Simulation summary

elementary step CNH2* + * → NH2* + C* on Ru(0001) by r2SCAN+rVV10//rev-vdW-DF2 (remark: the same calculation in rev-vdW-DF2 missed its lab check) => activation barrier from the adsorbed reactant 1.43 eV